Crystal & Functional & Remark & Result \\
\hline
P4/mmm MnPd(110) with an I4/mcm Ni2B(110) overlayer & r2SCAN+rVV10 & - & work of separation 3.63 J/m²; shortest distance across 2.29 Å; contact potential 0.93 eV \\
Cmcm CrB(111) on Immm Ti3B4(001) & r2SCAN+rVV10 & - & work of separation 4.08 J/m²; shortest distance across 2.08 Å; contact potential 1.32 eV \\
Amm2 KNbO3(100) on top of I-4 Cu2ZnSnSe4(100) & r2SCAN+rVV10 with HSE06 band edges & - & valence offset (film less substrate) -2.71 eV; conduction offset (film less substrate) -0.19 eV \\
R-3c LaAlO3(01-12) with a P6_3/mmc Lu(10-10) overlayer & r2SCAN+rVV10 & - & shortest distance across 2.02 Å \\
P2/c InTaO4(110) with a F-43m CdSe(110) overlayer & r2SCAN+rVV10 & - & work of separation 0.53 J/m²; shortest distance across 2.22 Å; interface dipole -0.01 eV \\
Ta2Ni on top of SiGe(110) & r2SCAN with HSE06 band edges & this method failed its lab check & electron barrier 0.58 eV; hole barrier 0.45 eV \\
R-3m B6P(0001) with a P6_3/mmc Tm(0001) overlayer & r2SCAN+rVV10 & this method failed a lab check: work of separation & work of separation 4.07 J/m² \\
VSi2 on 6H-SiC(0001) & r2SCAN with HSE06 band edges & this method failed its lab check & electron barrier 1.12 eV; hole barrier 1.79 eV \\
In(101) on Ti-ended Ti5Si3(10−11) (Mn5Si3 structure) & r2SCAN+rVV10 & - & work of separation 2.36 J/m²; work of adhesion (at most twice the metal's surface energy) 1.03 J/m²; contact angle 0 degrees; spacing 1.72 Å \\
WO3(001)/Al(001) interface & r2SCAN+rVV10 & this method failed its lab check & work of separation 1.45 J/m²; work of adhesion (at most twice the metal's surface energy) 1.45 J/m²; contact angle 78 degrees \\
ZnF2(100)/Sb(0001) interface & r2SCAN+rVV10 with HSE06 band edges & - & electron barrier 0.67 eV \\
F-43m CdSe(110) with a P3_121 Te(10-10) overlayer & r2SCAN+rVV10 & - & work of separation 0.43 J/m²; shortest distance across 3.18 Å; interface dipole -0.65 eV \\
junction between In0.625Al0.375As0.25P0.75 and In0.125Al0.875As (substrate: GaAs(001)) & HSE06 with spin–orbit coupling & - & electron barrier from the first layer into the second -0.063 eV; hole barrier from the first layer into the second -0.039 eV; calculated first layer's gap 1.971 eV; calculated second layer's gap 1.869 eV \\
Fm-3m KH(100) with an I4/m Ti5Se4(110) overlayer & r2SCAN+rVV10 & this method failed a lab check: work of separation & work of separation 0.63 J/m² \\
Ir(001) on MoSi-ended Mo3Si(001) (A15 structure) & r2SCAN+rVV10 & - & spacing 1.97 Å \\
P4_2/mnm IrO2(100)/Amm2 KNbO3(010) & r2SCAN+rVV10 with HSE06 band edges & this method failed a lab check: a barrier's change between two metals on one substrate & electron barrier 0.56 eV; hole barrier 2.73 eV \\